{"compound": "monolayer H-MoTe2 on a polar α-In2Se3-type Ga2Te3 monolayer", "system": "2×2 on √3×√3 cells, rotated by 30°, the polar layer strained to fit, as the polar layer's dipole switches from away from H-MoTe2 to toward it", "method": "HSE06-D3(BJ) on r2SCAN+rVV10 geometries", "remark": "not checked against measurements", "change in energy [meV/Å²]": 2.07, "change in the electrostatic potential step (vacuum above minus below) [V]": 1.717}